| compound | method | shortest Mo-Mo distance [Å] |
|---|---|---|
| the Σ13 (431)[-111] symmetric tilt grain boundary in bcc Mo | r2SCAN | 2.49 |